Compound & Symmetry & Case & Method & Surface energy of the lowest termination of the easiest face at the N-rich limit [J/m²] & Work function of the lowest termination of the easiest face at the N-rich limit [eV] \\
\hline
Nb2WRe5N12 & P321 & - & DFT (r2SCAN) & 1.60 & 5.66 \\
Zr$_{4}$N$_{5}$Te & P$\bar{3}$m1, No. 164 & rich: N & DFT (PBEsol) & 0.30 & 5.26 \\
Ta$_{4}$Au$_{2}$N$_{3}$ & P6$_{3}$/mmc, No. 194 & rich: N & DFT (r2SCAN) & 0.73 & 4.68 \\
Re$_{6}$V$_{2}$NbN$_{6}$ & P6$_{3}$/mmc, No. 194 & rich: N & DFT (r2SCAN) & 1.11 & 6.28 \\